Within GGA-PBEsol, Mn6CN2 in P-31m is found to have a lattice constant a of 4.722 Å, a lattice constant c of 4.341 Å, a density of 7.322 g/cm³, a mean distance to the nearest neighbour of 1.911 Å and a shortest distance between two atoms of 1.909 Å. The point defect Zr_{Al} in cubic AlN in #216 (site fraction 1/27) was studied in r²SCAN, where its lattice constant a equals 4.394 Å, its mean distance from the doped site to its 4 nearest neighbours equals 2.053 Å and its change in volume per atom equals 1.688 %. monoclinic CaMg2Au2 in #10 was studied in r²SCAN, where its lattice constant a equals 4.193 Å, its lattice constant b equals 6.323 Å and its lattice constant c equals 4.204 Å. Within r²SCAN, Cs2LiBi in Cmcm is found to have a lattice constant a of 11.89 Å, a lattice constant b of 9.014 Å and a lattice constant c of 6.883 Å. Within r²SCAN, the point defect Si_{Ge} (site 1 of 2) in tetragonal BeCdGe2As4 in #82 (site fraction 1/10) is found to have a lattice constant a of 5.652 Å, a lattice constant c of 11.18 Å, a mean distance from the doped site to its 4 nearest neighbours of 2.393 Å and a change in volume per atom of -0.466 %. hexagonal Cu6InSn in #187 was studied in r²SCAN (remark: doubtful: the k-mesh, or the interpolation on it, may be too coarse), where its lattice constant a equals 5.459 Å and its lattice constant c equals 4.323 Å. Within r2SCAN+rVV10, rhombohedral Bi2Se3 in R-3m is found to have a lattice constant a of 4.144 Å and a lattice constant c of 29.29 Å. Measurements on it find a = 4.138, c = 28.64 Å. Within r²SCAN, the point defect Ni_{Ag} in cubic PtAg3 in #221 (site fraction 1/24) is found to have a lattice constant a of 4.038 Å, a mean distance from the doped site to its 12 nearest neighbours of 2.808 Å and a change in volume per atom of -1.031 %. Within r²SCAN, trigonal Sr3CaAl8 in #156 is found to have a lattice constant a of 5.822 Å and a lattice constant c of 9.422 Å. Within r²SCAN, the point defect Ag_{Cu} in tetragonal Nb4CuSi in #124 (site fraction 1/8) is found to have a lattice constant a of 6.232 Å, a lattice constant c of 5.034 Å, a mean distance from the doped site to its 10 nearest neighbours of 2.705 Å and a change in volume per atom of 0.831 %. Within r²SCAN, the point defect Ga_{Cd} in trigonal CdZn7O8 in #156 (site fraction 1/4) is found to have a lattice constant a of 3.266 Å, a lattice constant c of 21.12 Å, a mean distance from the doped site to its 4 nearest neighbours of 1.867 Å and a change in volume per atom of -0.806 %. The point defect Ag_{Cd} in tetragonal CdBi2 in #98 (site fraction 1/8) was studied in r²SCAN, where its lattice constant a equals 8.869 Å, its lattice constant c equals 5.254 Å, its mean distance from the doped site to its 4 nearest neighbours equals 2.897 Å and its change in volume per atom equals -1.589 %.